compound & system & functional & remark & shortest bond length Hf-O [Å] & longest bond length Hf-O [Å] & bond length Hf-O (to the adsorbate) [Å] \\
\hline
bare m-HfO$_{2}$(001) surface & surface Hf atom (bonded to 6 O, and to O of the adsorbate; 1.1 Å below the adsorbate-free surface's top heavy atom) beside intact adsorbed N2O, adsorption density 0.95 nm⁻² & r²SCAN+rVV10 & the surface is metastable, as it has a lower form & 2.01 & 2.29 & 2.19 \\